First-principles data

According to rev-vdW-DF2, a nanosheet of GaInSe2 (P3m1) (1 layer) (remark: doubtful) has an EA of 4.55 eV. At the DFT (PBEsol) level, the (010) surface of In2PSb (Cm) (8.8 Å film) shows an EA of 3.89 eV. At the HSE06 hybrid DFT level, the (010) facet of K2O5S2 (P21/m) (6.1 Å film) shows an EA of 1.62 eV. At the DFT (PBEsol) level, a (010) thin film of CaPb2Te3 (about 10 Å thick) shows an EA of 3.50 eV.